tetragonal VPdAu (I4mm)
functional: r²SCAN
magnetic moment: 0.00 μB per atom

cubic triiron silicide (Fe3Si) (Pm-3m)
functional: r²SCAN
magnetic moment: 1.89 μB per atom
measured: Fe3Si (D0_3, Fm-3m): saturation moment per atom = 1.27 μB (6.5 K, bulk, prepared at 800 C)

AgMn2InTe4 (I-42m)
functional: r2SCAN+rVV10
magnetic moment: 0.00 μB per atom

trigonal CaCuMgF6 (P-31c)
functional: r²SCAN
magnetic moment: 0.11 μB per atom